DFT results

When BiNTi2 (space group P63/mmc, hexagonal) is calculated with r2SCAN meta-GGA, the imaginary part of the interband dielectric function at 0.5 eV is 41, the imaginary part of the interband dielectric function at 0.75 eV is 41, the imaginary part of the interband dielectric function at 1 eV is 47, the imaginary part of the interband dielectric function at 1.25 eV is 37, the imaginary part of the interband dielectric function at 1.5 eV is 26 and the imaginary part of the interband dielectric function at 2 eV is 17.

We ran r2SCAN meta-GGA on Ga4LaRhRu2 (space group R-3m, rhombohedral) and found that its imaginary part of the interband dielectric function at 0.5 eV is 49, its imaginary part of the interband dielectric function at 0.75 eV is 34, its imaginary part of the interband dielectric function at 1 eV is 27, its imaginary part of the interband dielectric function at 1.25 eV is 25, its imaginary part of the interband dielectric function at 1.5 eV is 20 and its imaginary part of the interband dielectric function at 2 eV is 15.

When AgCa2O3 (space group C2/m, monoclinic) is calculated with r2SCAN meta-GGA, the electron effective mass along b is 0.15 m_0, the me* at 16° from a is 5.8 m_0 and the electron effective mass at 16° from the normal to the ab plane is 31 m_0.

We ran r2SCAN meta-GGA on N3NbSc2 (space group Pnma, orthorhombic) and found that its L* (CIELAB colour) is 75, its CIELAB a* (+ red, − green) is 14, its color parameter b* is 54 and its colour coordinate C* (CIELAB) is 56.

When BiMgPt6 (space group P4/mmm, tetragonal) is calculated with r2SCAN meta-GGA, the 11 component of the elastic stiffness tensor in Voigt notation is 266 GPa, the 12 component of the elastic stiffness tensor in Voigt notation is 167 GPa, the 13 component of the elastic stiffness tensor in Voigt notation is 161 GPa, the 33 component of the elastic stiffness tensor in Voigt notation is 253 GPa, the 44 component of the elastic stiffness tensor in Voigt notation is 62.2 GPa and the 66 component of the elastic stiffness tensor in Voigt notation is 80.4 GPa.

When La7Zn3 (space group C2/m, monoclinic) is calculated with r2SCAN meta-GGA, the ρλ along the worst axis is 34.6 ×10⁻¹⁶ Ω m².

When AcNPRh (space group P4/nmm, tetragonal) is calculated with r2SCAN meta-GGA, the enthalpy of formation is -1.30 eV/atom.

When C2H4N2O4 (space group P-1, triclinic) is calculated with r²SCAN+rVV10, the 11 component of the elastic stiffness tensor in Voigt notation is 25.2 GPa, the 12 component of the elastic stiffness tensor in Voigt notation is 18.5 GPa, the 13 component of the elastic stiffness tensor in Voigt notation is 5.1 GPa, the 22 component of the elastic stiffness tensor in Voigt notation is 32.0 GPa, the 23 component of the elastic stiffness tensor in Voigt notation is 4.3 GPa and the 33 component of the elastic stiffness tensor in Voigt notation is 42.0 GPa.